Simulation summary

1. Rb2BaP2O7 in R32: r²SCAN electron density-of-states effective mass 0.52 m_e, 300 K effective density of conduction-band states NC 9.5e+18 cm^-3, energy separation between the two lowest conduction bands 1.94 eV, hole effective mass mp* 6.1 m_e, valence band DOS mass 6.6 m_e, NV (300 K) 4.3e+20 cm^-3
2. cesium sodium chromium bromide (Cs₂NaCrBr₆) in P3̄m1: r2SCAN+U+rVV10 electron density-of-states effective mass 6.4 m_e, 300 K effective density of conduction-band states NC 4e+20 cm^-3, energy of the next same-spin conduction band above the lowest conduction band 0.08 eV, hole effective mass mp* 1.8 m_e, valence band DOS mass 1.8 m_e, NV (300 K) 5.9e+19 cm^-3
3. AuGdBaSe₂S in Cmcm: r2SCAN+rVV10 electron density-of-states effective mass 0.92 m_e, 300 K effective density of conduction-band states NC 2.2e+19 cm^-3, energy of the next same-spin conduction band above the lowest conduction band 0.08 eV, hole effective mass mp* 0.58 m_e, valence band DOS mass 0.66 m_e, NV (300 K) 1.3e+19 cm^-3
4. potassium terbium molybdenum oxide (KTbMo₂O₈) in Pbcn: r²SCAN electron density-of-states effective mass 3.5 m_e, 300 K effective density of conduction-band states NC 1.6e+20 cm^-3, energy separation between the two lowest conduction bands 0.00 eV, hole effective mass mp* 3.8 m_e, valence band DOS mass 7.6 m_e, NV (300 K) 5.3e+20 cm^-3
5. AmSi₂O₂N₂ in P1: r²SCAN electron density-of-states effective mass 0.37 m_e, 300 K effective density of conduction-band states NC 5.6e+18 cm^-3, energy of the next same-spin conduction band above the lowest conduction band 0.66 eV, energy distance to the bottom of the conduction band of opposite spin 0.53 eV, hole effective mass mp* 48 m_e, valence band DOS mass 22 m_e
6. SrSO3 in Pnma: r²SCAN electron density-of-states effective mass 4.5 m_e, 300 K effective density of conduction-band states NC 2.4e+20 cm^-3, energy separation between the two lowest conduction bands 0.00 eV, hole effective mass mp* 3.7 m_e, valence band DOS mass 5.9 m_e, NV (300 K) 3.6e+20 cm^-3
7. Ni₂HTeO₆ in P1: r2SCAN+U electron density-of-states effective mass 8.6 m_e, 300 K effective density of conduction-band states NC 6.3e+20 cm^-3, energy of the next same-spin conduction band above the lowest conduction band 1.80 eV, hole effective mass mp* 3.7 m_e, valence band DOS mass 4.3 m_e, NV (300 K) 2.3e+20 cm^-3
8. SrHgI2 in R-3m: r2SCAN+rVV10 electron density-of-states effective mass 4.4 m_e, 300 K effective density of conduction-band states NC 2.3e+20 cm^-3, energy separation between the two lowest conduction bands 0.21 eV, hole effective mass mp* 0.70 m_e, valence band DOS mass 0.88 m_e, NV (300 K) 2.1e+19 cm^-3